{"formula": "Rb4HCl2Br", "sg": "P2/m", "xc": "HSE", "minimum first-shell distance around Cl [angstrom]": 3.274, "longest Cl–X distance (X = first-shell neighbor) [angstrom]": 3.406}